Computed values

According to binary-encounter-Bethe (BEB) theory on G0W0 levels//ωB97X-D3(BJ), gaseous NbBr3 (name: niobium tribromide) (remark: not checked against measurements) has a total electron-impact ionization cross section at 70 eV of 17.8 Å², a total electron-impact ionization cross section at 100 eV of 16.7 Å², a total electron-impact ionization cross section at 200 eV of 12.5 Å², a total electron-impact ionization cross section at 500 eV of 7.05 Å² and a total electron-impact ionization cross section at 1000 eV of 4.20 Å².
At the r2SCAN molecular dynamics level, one impact of a neutral 15 eV Ar atom on Mo(110) covered by a half-monolayer O adlayer in threefold hollows, (2×1) periodicity (incident along the normal, on a line that passes 0.97 Å from Mo 0.1 Å below the top and 1.70 Å from Mo at the top, slab at 0 K, depths below the host's highest atom, negative above it) (remark: one trajectory, not a mean) shows a kinetic energy of the projectile (at 1.3 fs) of 15.03 eV, a kinetic energy of the projectile (at 8.9 fs) of 15.00 eV, a kinetic energy of the projectile (at 16.6 fs) of 14.74 eV, a kinetic energy of the projectile (at 24.4 fs) of 13.54 eV, a kinetic energy of the projectile (at 33 fs) of 7.29 eV and a kinetic energy of the projectile (at 37.4 fs) of 3.23 eV.
At the DD-PBE0 on HSE06 geometries level, a N-for-O substitution complexed with a P-for-Si substitution in HfO4Si in I41/amd, no. 141 (charge +1, spin 1/2, about Cs symmetry, nucleus: Si with 4 O at 1.62 to 1.63 Å, 4.05 Å from the atom with the most spin) shows a net spin on the atom (in its Voronoi cell) of 0.000 electrons.
According to r2SCAN, interstitial O near the interface of amorphous ZrO2 on amorphous Al2O3 (3.2 Å into the amorphous ZrO2 from interface 2, bonded to 2 O at charge +2, bonded to 3 Zr at charge -2) (remark: one site in one model; a metastable level in HSE06; the defect moves or rebonds away from this site; its depth differs with its charge; the same calculation in HSE06 missed its lab check) has a transition level above valence band of amorphous ZrO2 (0/-1) of 1.08 eV.
At the HISS level, a Pd-for-Ga substitution in β-Ga2O3 (Ga site surrounded by 6 O atoms averaging 2.00 Å away, m_tot(q = 0) = 1 μB, m_tot(q = -1) = 2 μB) (remark: such barriers missed their lab check, and real ones can be far lower) shows a classical capture barrier from the configuration-coordinate curves (electron capture at charge 0) of 0.03 eV and a Marcus capture barrier (electron capture at charge 0) of 0.04 eV.
At the r2SCAN ΔSCF on HSE06 geometries level, an O atom (bonded to 1 H at 1.05 Å and 2 Al at 1.77 to 1.81 Å; bonded to the added H; 0.6 Å into the amorphous Al2O3 from the interface) at an O vacancy with added H (charge +3; 0.6 Å into the amorphous Al2O3 from the interface) in a stack of amorphous Al2O3 on amorphous SiO2 (remark: atoms' shifts narrowly missed their lab check; one small model of the interface; includes a wider rearrangement of the stack; atoms move off their sites; the passivant doesn't stay bonded at the defect) shows a core-level O 1s binding-energy shift (relative to the mean line inside the amorphous Al2O3 without the defect) of 3.52 eV.
At the rev-vdW-DF2 level, 1,3-cyclohexadiene adsorbed on Rh(100) (1.16 nm² cell, chd: 1,3-cyclohexadiene) (remark: lies above a mixture of thinner and denser layers in rev-vdW-DF2) shows a work function (2.6 per nm²) of 3.96 eV and a mean Bader charge per adsorbate (2.6 per nm²) of -0.28 e.
According to LDA, perovskite (BaTiO3)_8 containing 1 Ba-site Ca and 1 Ti-site Zr (single SQS realization, relaxed to zero stress then held at constant strain, R3m symmetry, a ≤ b ≤ c in the pseudocubic frame, monodomain state at 0 K) (remark: the same calculation in r2SCAN+rVV10 missed its lab check; the cell is polar, so this may be a frozen ferroelectric's response) has a lowest principal static permittivity of 37.1, a middle principal static permittivity of 92.4 and a highest principal static permittivity of 92.4.
At the r2SCAN level, Ni at the (21-31) twin boundary in hcp Ru (substituting for Ru 0.9 Å from the boundary plane, one solute atom per 0.93 nm²) (remark: this method missed its lab check) shows a segregation energy from a substitutional site in bulk Ru (negative if bound) of -0.58 eV.
At the r2SCAN on HSE06 geometries level, a monovacancy complexed with a F interstitial defect in diamond-cubic Ge in Fd-3m, no. 227 (at the measured lattice, charge 0, spin 1/2, about Cs symmetry, nucleus: Ge with 4 Ge at 2.45 Å, 4.0 Å from the atom with the most spin) (remark: sensitive to the k-mesh; rough, as it's sensitive to the k-mesh; the isotropic part lacks core polarization) shows an isotropic ⁷³Ge hyperfine coupling a of -19.8 MHz and an axial ⁷³Ge hyperfine coupling b (A∥ = a + 2b) of -2.41 MHz.
According to r2SCAN, vacancy-assisted In migration in AuAl2 intermetallic in Fm-3m, no. 225 (substituting for Al, as a complex with a vacant Al site) (remark: not checked against measurements) has a solute-vacancy binding energy (positive if they attract) of 0.19 eV.
At the HSE06 ΔSCF on r2SCAN geometries level, an Al-for-Zr substitution complexed with a Ca-for-Zr substitution in monoclinic O2Zr in P21/c, no. 14 (charge -3, atom: Al with 6 O at 1.83 to 2.12 Å, part of the defect) (remark: such values missed their lab check, which had only other elements) shows a core-level Al 2p binding-energy shift (relative to Al on Zr's site at charge -1) of -0.61 eV.